DFT results

When Be4FeGe (F-43m, No. 216) is calculated with r²SCAN, the atomic volume is 8.7 Å³ per atom.
When Sb2Te2Se (P-3m1, No. 164) (temperature: 300) is calculated with Boltzmann equation in r2SCAN+rVV10, the κl,avg (300 K, phonon BTE, r2SCAN) is 2.03 W/mK, the lowest directional κL at 300 K (r2SCAN, phonon BTE) is 0.63 W/mK, the κ_lat anisotropy (most conductive over least conductive direction) at T = 300 K in r2SCAN with a dispersion correction is 4.3, the r2SCAN+vdW average phonon linewidth-to-frequency ratio at 300 K is 3.4 % and the fraction of the phonon thermal conductivity carried by interband tunneling at 300 K (r2SCAN BTE) is 7.24 %.
We ran strained cells' levels (r2SCAN, without spin-orbit coupling) on B1 lead(II) sulfide (temperature: 300, bands: hse06, carriers: holes, doping: 19) and found that its deformation potential constant for holes is 3.3 eV.
When NbTa2YO6 (Cmcm, No. 63) is calculated with GGA-PBEsol, the net magnetization is 0.00 μB per atom.